Computed values

reaction Sc(Me-amd)Cp2* → ScCp2* + Me-amd* on Al/Sc-terminated Al3Sc(111) precovered with 6.9 H per nm², 2.03 nm² cell, Me-amd: N,N'-dimethylacetamidinate / r2SCAN+rVV10//rev-vdW-DF2 (remark: the same calculation in rev-vdW-DF2 missed its lab check on clean surfaces' barriers; the search may have missed a lower arrangement of the layer; only an estimate, as no saddle converged; further bonds break past the saddle) / E_a from the adsorbed reactant 1.26 eV
reaction Ru(cymene)(chd)* → Ru(chd)* + cymene* on Ru(10-15) precovered with 5.9 NH per nm², 1.69 nm² cell, chd: 1,3-cyclohexadiene, cymene: p-cymene / rev-vdW-DF2 (remark: this method missed its lab check on clean surfaces' barriers; the layer rearranges into a higher form than its reference, and a lower one may exist; an adsorbate's ring lies on the surface, and has nearly left its metal; an adsorbed state may be short-lived; the barrier may be far too high, as the path may not begin at the reactant's lowest pose; the search may have missed a lower arrangement of the layer) / E_a from the adsorbed reactant 1.16 eV
surface reaction cyclo[CCHCHCHCH]* → CHCHCHCCH* over the Co/Si-terminated (110) plane of CoSi2 / optB88-vdW//rev-vdW-DF2 (remark: the same calculation in rev-vdW-DF2 missed its lab check; the saddle is mainly another motion than the bond's breaking) / E_a from the adsorbed reactant 1.17 eV
AlH3(N(CH3)3)* → AlH2(N(CH3)3)* + H* on Mo(110) precovered with 5.3 I per nm², supercell area of 1.12 nm² / RPBE//rev-vdW-DF2 (remark: it may split as it lands) / E_a from the adsorbed reactant 0.28 eV
Mo(CO)6* → Mo(CO)5* + CO* on tetragonal MoSi2(112) (Si-terminated) with 4.8 H/nm² preadsorbed, supercell area of 1.65 nm² / r2SCAN+rVV10//rev-vdW-DF2 (remark: the same calculation in rev-vdW-DF2 missed its lab check on clean surfaces' barriers) / E_a from the adsorbed reactant 0.75 eV
ZrI* scission (→ Zr* + I*) on ZrSi2(021), Si-terminated, with lattice parameters c < a < b / rev-vdW-DF2 (remark: this method missed its lab check) / E_a from the adsorbed reactant 1.06 eV
surface decomposition of CH3CCH2* to CH3CCH* + H* on the Al termination of NiAl(100) / optB88-vdW//rev-vdW-DF2 (remark: the same calculation in rev-vdW-DF2 missed its lab check) / E_a from the adsorbed reactant 0.48 eV
reaction HCl* → Cl* + H* on Ru/Si-terminated CsCl-type RuSi(110) precovered with 3.1 Cl per nm², supercell area of 0.97 nm² / rev-vdW-DF2 (remark: this method missed its lab check on clean surfaces' barriers; an adsorbed state may be short-lived) / E_a from the adsorbed reactant 0.04 eV
hydrogen transfer to the surface (Ta(CH3)3Cl2* → Ta(CH2)(CH3)2Cl2* + H*) on Si-terminated TaSi2(10-12) with an initial Si adatom density of 11.8 nm⁻², supercell area of 1.53 nm² / RPBE//rev-vdW-DF2 (remark: the surface itself rearranges; only an estimate, as no saddle converged; the reactant is unbound in this method, so this means little) / E_a from the adsorbed reactant 1.69 eV
the reaction Al(C2H5)Cl* → Al(C2H5)* + Cl* on Al-terminated Ni2Al3(10-11) / optB88-vdW//rev-vdW-DF2 (remark: the same calculation in rev-vdW-DF2 missed its lab check) / E_a from the adsorbed reactant 0.02 eV
BH3(ads) → BH2(ads) + H(ads) on acetylacetonate-covered Rh(111) (1.9 ligands/nm²), 1.57 nm² cell, acac: acetylacetonate / RPBE//rev-vdW-DF2 / E_a from the adsorbed reactant 0.15 eV / reverse activation energy relative to the separately adsorbed products 0.26 eV
the reaction CH3NH2* → CH2NH2* + H* on Al-terminated D023-ZrAl3(110) / optB88-vdW//rev-vdW-DF2 (remark: the same calculation in rev-vdW-DF2 missed its lab check) / E_a from the adsorbed reactant 1.60 eV / transition-state energy referenced to the vapor-phase reactant 0.44 eV
reaction SiH3N(CH3)2* → N(CH3)2* + SiH3* on Co/Si-terminated CoSi(100) precovered with 3.2 Me-amd per nm², 1.56 nm² cell, Me-amd: N,N'-dimethylacetamidinate / r2SCAN+rVV10//rev-vdW-DF2 (remark: the same calculation in rev-vdW-DF2 missed its lab check on clean surfaces' barriers; it may split as it lands; the layer has a lower arrangement that the search missed; the energy of spin polarization is rev-vdW-DF2's; only an estimate, as no saddle converged; the slab's lower magnetic state isn't used) / E_a from the adsorbed reactant 2.04 eV
the reaction CO2* → CO* + O* on Ir(211) precovered with 5.5 O per nm², 1.09 nm² cell / optB88-vdW//rev-vdW-DF2 (remark: the same calculation in rev-vdW-DF2 missed its lab check on clean surfaces' barriers) / E_a from the adsorbed reactant 0.90 eV / reverse activation energy relative to the separately adsorbed products 0.85 eV / transition-state energy referenced to the vapor-phase reactant 0.56 eV
the reaction AlH2Cl* → AlH2* + Cl* on Al/Cu-terminated θ-CuAl2(101) / optB88-vdW//rev-vdW-DF2 (remark: the same calculation in rev-vdW-DF2 missed its lab check) / E_a from the adsorbed reactant 0.19 eV / transition-state energy referenced to the vapor-phase reactant -1.28 eV
the reaction PF* → F* + P* on Al/Ru-terminated RuAl(110) / r2SCAN+rVV10//rev-vdW-DF2 (remark: the same calculation in rev-vdW-DF2 missed its lab check; the slab's lower magnetic state isn't used) / E_a from the adsorbed reactant 0.10 eV
Ta(CH3O)4(NH3)* → Ta(CH3OH)(CH3O)3(NH2)* on the N-terminated ε-TaN(10-11) surface / RPBE//rev-vdW-DF2 / E_a from the adsorbed reactant 0.95 eV
the reaction TaF5* → TaF4* + F* on Al-terminated Al3Ta(110) precovered with 2.9 I per nm², 1.4 nm² cell / RPBE//rev-vdW-DF2 (remark: an adsorbed state may be short-lived) / E_a from the adsorbed reactant 0.04 eV
the reaction CH3CH2CH3* → CH3CH2CH2* + H* on Si/Ti-terminated Ti5Si3(0001) / RPBE//rev-vdW-DF2 (remark: the program warned about an electronic state; the reactant is unbound in this method, so this means little) / E_a from the adsorbed reactant 0.70 eV
H-transfer step from adsorbed CH3C(CH2)CH3 to the Ni(111) surface, CH3C(CH2)CH3* → CH3C(CH)CH3* + H* / optB88-vdW//rev-vdW-DF2 (remark: the same calculation in rev-vdW-DF2 missed its lab check) / E_a from the adsorbed reactant 0.64 eV / transition-state energy referenced to the vapor-phase reactant -0.41 eV
reaction Ni(CH2CHCH2)(Cp)* → Ni(CH2CCH2)(Cp)* + H* on Ni-terminated δ-Ni2Si(100) (axes b < a < c) precovered with 1.9 CH2CHCH2 per nm², supercell area of 1.05 nm² / RPBE//rev-vdW-DF2 (remark: the layer rearranges into a higher form than its reference, and a lower one may exist; an adsorbate's ring lies on the surface, and has nearly left its metal; close to its periodic image, so may depend on the cell's size; DFT didn't follow the whole path; the reactant is unbound in this method, so this means little) / E_a from the adsorbed reactant 1.38 eV
reaction C2* → 2 C* on Al/Co-terminated CoAl(110) precovered with 6.6 AlCl per nm², supercell area of 0.91 nm² / RPBE//rev-vdW-DF2 / E_a from the adsorbed reactant 2.48 eV / reverse activation energy relative to the separately adsorbed products 2.40 eV / TS energy shift, covered minus clean surface, gas-referenced 1.27 eV
SiH3F* dissociation to SiH2F* + H* over Si-terminated HfSi(210) (lattice constants b < c < a) / rev-vdW-DF2 (remark: this method missed its lab check) / E_a from the adsorbed reactant 0.28 eV / transition-state energy referenced to the vapor-phase reactant -1.13 eV
elementary step *Hf(NH2)Br2 → *Hf(HBr)(NH)Br on the Hf/N-terminated (100) surface of HfN / optB88-vdW//rev-vdW-DF2 (remark: the same calculation in rev-vdW-DF2 missed its lab check; the path's real top is probably higher; probably too high; only an estimate, as no saddle converged) / E_a from the adsorbed reactant 2.29 eV
H-transfer step from adsorbed CCHCHCHO to the Pt(111) surface, CCHCHCHO* → CCHCHCO* + H* / r2SCAN+rVV10//rev-vdW-DF2 (remark: the same calculation in rev-vdW-DF2 missed its lab check) / E_a from the adsorbed reactant 0.50 eV
the reaction Al(CH3)2Cl* → Al(CH3)Cl* + CH3* on Al/Ir-terminated IrAl(110) precovered with 7.8 CH3 per nm², 1.02 nm² cell / rev-vdW-DF2 (remark: this method missed its lab check on clean surfaces' barriers; the barrier may be too high, as the path starts above the reactants' lowest state; a structure isn't fully relaxed) / E_a from the adsorbed reactant 2.47 eV / transition-state energy referenced to the vapor-phase reactant 1.88 eV
SiI2CH3* → SiICH3* + I* on C49 TiSi2(021) (Si-terminated, a < c < b setting) / rev-vdW-DF2 (remark: this method missed its lab check; the surface itself rearranges) / E_a from the adsorbed reactant 0.22 eV
elementary step Si3H8* → SiH3SiH2* + SiH3* on the Si-terminated tetragonal WSi2(112) slab bearing 4.0 N(CH3)2 species per nm², supercell area of 1.24 nm² / RPBE//rev-vdW-DF2 (remark: the reactant is unbound in this method, so this means little) / E_a from the adsorbed reactant 3.18 eV